{"compound": "amorphous SiO2 with 4.1 OH per nm²", "system": "etch step (*O)2Si(OH)2 + HF(g) + H2O(g) → (*O)SiF(OH)2 + *OH + H2O(g) (HF breaking the Si-O back bond, with H2O as the proton's relay), at a site where one Si atom starts bonded to O at 1.60, O at 1.63, O at 1.64, O at 1.64 Å, 1.45 nm² cell", "method": "r²SCAN+rVV10", "remark": "this method missed its lab check on barriers; one patch of a glass that a learned potential made; one site of one small amorphous model; the surface is metastable, as it has a lower form", "barrier height measured from the adsorbed state [eV]": 0.75, "transition-state energy relative to the separated reactants [eV]": -0.66, "reverse activation energy from the adsorbed products [eV]": 0.58}
{"compound": "cleavage of the Si–Ge bond by HF in water for the SiF3-Ge(SiH3)3 cluster model of SiGe", "system": "3 further explicit waters, etchant at 1 mol/L, associative path", "method": "ωB97M-V/SMD//B3LYP-D4", "remark": "this method missed its lab check", "ΔG(separated reactants → reactant complex) at 25 °C [kJ/mol]": 27.5, "ΔG of the first intermediate (adduct) vs. separated reactants at 25 °C [kJ/mol]": 1.8, "ΔG of TS2 vs. separated reactants (Si–Ge cleavage, 25 °C) [kJ/mol]": 62.5, "relative Gibbs energy ΔG of INT2 (bond cleaved, incoming group bound to the central atom, 25 °C, separated reactants as zero) [kJ/mol]": 53.5, "G(product complex) − G(separated reactants) at 25 °C [kJ/mol]": -70.3}
{"compound": "amorphous Ga2O3", "system": "metal atom (of those within 4 Å) whose 1s level changes most at interstitial H (charge +1)", "method": "HSE06 on r²SCAN geometries", "remark": "such values missed their lab check; a learned potential made the glass; some sites include a lasting rearrangement of the glass", "mean magnitude of the ⁷¹Ga quadrupole coupling constant C_Q over the 3 sites bonded to 6 O [MHz]": 10.9}
{"compound": "single Ta adatom on β-Si3N4(10-10) with 4.5 NH2 and 4.5 NH per nm²", "system": "unreacted with the surface", "method": "HSE06+D3(BJ)//r²SCAN+rVV10", "remark": "the same calculation in r2SCAN+rVV10 missed its lab check", "adatom binding energy Eb, free-atom reference (positive = bound) [eV]": 1.90}